Calculated properties

Crystal	Symmetry	System	Method	Remark	Result
anatase (TiO2)	-	iron substituting for titanium, charge -2, spin 2, about D2d symmetry, nucleus: O with 2 Ti at 1.83 to 1.91 Å and 1 Fe at 2.04 Å, 2.04 Å from the atom with the most spin, mean of 4 alike	PBEsol on HSE06 geometries	-	isotropic ¹⁷O hyperfine coupling a -13.9 MHz; axial ¹⁷O hyperfine coupling b (A∥ = a + 2b) -1.86 MHz; quadrupole coupling eQVzz/h of ¹⁷O -1.24 MHz; net spin on the atom (in its Voronoi cell) 0.075 electrons
gaseous MgCp	-	name: (cyclopentadienyl)magnesium	B2GP-PLYP-D3(BJ)//ωB97X-D3(BJ)	not checked against measurements	vertical ionization energy 6.74 eV; adiabatic ionization energy 6.58 eV; vertical electron affinity 0.67 eV; adiabatic electron affinity 0.93 eV; anion vertical detachment energy 1.74 eV
8-formula-unit SrTiO3 perovskite supercell with 4 Ca substituted for Sr	-	Pmm2 structure, single quasi-random cell, no applied stress, pseudo-cubic axes a, b, c from shortest to longest	r2SCAN+rVV10	this method missed its lab check; the perovskite cell's tilts and polarity may come from its cation order; the cell is polar, so this may be a frozen ferroelectric's response; omits the quantum motion that keeps real SrTiO3 non-polar	soft-mode frequency along a 106 cm-1; soft-mode frequency along b 55 cm-1; soft-mode frequency along c 109 cm-1; soft-mode share of the ionic permittivity along a 0.36; soft-mode share of the ionic permittivity along b 0.72; soft-mode share of the ionic permittivity along c 0.13
monoclinic As2Se3	P21/c	S on Se's site, on the 4e site with 2 As neighbours at a mean 2.41 Å	r2SCAN+rVV10	-	Bader charge of the S atom (defect charge 0) -0.57 e
Co(C2H5)Cl* dissociation into CoCl* and C2H5* on the Al/Co-terminated CoAl(110) surface	-	-	rev-vdW-DF2	this method missed its lab check; the program warned about an electronic state	activation barrier from the adsorbed reactant 0.19 eV
otherwise hydrogen-saturated 2×1 silicon (001) surface	-	band of the umbrella of SiH3 bonded to Si (one mode per cell) at the reacting site after the step Si2H6(g) → Si2H5* + H* (at the two atoms of one dimer (bare Si and bare Ge)), 2.4 nm² supercell	rev-vdW-DF2	the product may have lower forms	harmonic wavenumber 838 cm-1
monoclinic (P21/c) ZrO2 with Al on 6.25% of the cation sites, Ce on 3.12% of the cation sites and compensating vacancies on 1.56% of the O sites	-	stress-free, one quasi-random Zr29Al2CeO63 cell	r2SCAN+rVV10	not checked against measurements	Hill bulk modulus 176 GPa; Hill shear modulus 90 GPa
gaseous Pt(CO)2(SMe2)	-	name: dicarbonyl(dimethyl sulfide)platinum	ωB97M-V//ωB97X-D3(BJ)	-	change in the cation's energy on relaxing from the neutral's geometry -0.87 eV; change in the anion's energy on relaxing from the neutral's geometry -0.12 eV
bixbyite In2O3	Ia-3	complex formed by a hydrogen interstitial and gallium substituting for indium, lowest-energy configuration for each charge state	HSE	not checked against measurements	lowest principal value of the elastic dipole (positive if it expands the crystal) (charge +1, Fermi level at the valence band top) -6.4 eV; middle principal value of the elastic dipole (positive if it expands the crystal) (charge +1, Fermi level at the valence band top) -4.7 eV; highest principal value of the elastic dipole (positive if it expands the crystal) (charge +1, Fermi level at the valence band top) -2.2 eV
the gas-phase dissociation Sn(GeH3)Cl3 → SnCl3 + GeH3	-	-	r2SCAN-D4//ωB97X-D3(BJ)	not checked against measurements	bond dissociation energy at 0 K 2.47 eV
polar orthorhombic HfO2 (space group 29) with cation-site B at 6.25% and compensating O vacancies on 1.56% of the O sublattice	-	unstressed, a single quasi-random Hf30B2O63 supercell, uniform P reversal in which polar and spacer layers trade places	r2SCAN+rVV10	this method missed its lab check; another path to the same state is lower; real films switch at far lower fields	intrinsic coercive field from the path's steepest slope (forward) 15.4 MV/cm; intrinsic coercive field from the path's steepest slope (backward) 3.4 MV/cm
atomic B on the stepped Mo(321) surface	-	B at 1.8 at./nm², strongest binding site	rev-vdW-DF2	-	largest displacement of a host atom 0.14 Å; strain energy of the host lattice 0.20 eV
In-Ga-Zn oxide (amorphous, 5:1:3 metal atomic ratio)	-	metal with a share of the trapped electrons at interstitial H (charge -1; with two electrons trapped on metals)	r2SCAN ΔSCF	not checked against measurements; a learned potential made the glass; without the cell's charged background, about 0.2 eV higher per unit of positive charge; most sites may ionize in a larger cell; most sites include a lasting rearrangement of the glass; most sites are probably less stable than at charge +1	core-level Zn 2p binding-energy shift (relative to its element's mean in the defect-free film, mean over 5 sites where that is Zn) 0.00 eV; core-level Zn 2p binding-energy shift (relative to its element's mean in the defect-free film, lowest of 5 sites where that is Zn) -0.09 eV; core-level Zn 2p binding-energy shift (relative to its element's mean in the defect-free film, highest of 5 sites where that is Zn) 0.12 eV
cubic Rh	Fm-3m	random distribution of interstitial nitrogen, N_defects/N_sites = 12.0/100	LDA on PBEsol geometries	-	density of states at the Fermi level 1.5 states/(eV atom)
amorphous In-Ga-Zn oxide (In:Ga:Zn = 1:1:4)	-	O atom (bonded to 1 In and 3 Zn; 3.06 Å from the defect) at an O vacancy holding one H (charge -1; as H on metal; the missing O was bonded to 4 Zn; nearest metals Zn at 1.5 Å, Zn at 1.7 Å, In at 2.1 Å, Zn at 2.7 Å and Zn at 3.3 Å)	LAK on r2SCAN geometries	such values missed their lab check; a learned potential made the glass; it may ionize in a larger cell; metals trap two of the electrons, and in HSE06 such forms are almost never as stable as charge +1	quadrupole coupling C_Q of ¹⁷O 2.72 MHz
ZnO	-	complex formed by fluorine substituting for oxygen and copper substituting for zinc, charge +1, spin 1/2, about Cs symmetry, nucleus: O with 1 Cu at 1.87 Å and 3 Zn at 1.97 to 2.01 Å, 1.87 Å from the atom with the most spin, mean of 2 alike	DD-PBE0 on HSE06 geometries	-	isotropic ¹⁷O hyperfine coupling a -13.5 MHz; axial ¹⁷O hyperfine coupling b (A∥ = a + 2b) -12.0 MHz; quadrupole coupling eQVzz/h of ¹⁷O -1.06 MHz; net spin on the atom (in its Voronoi cell) 0.065 electrons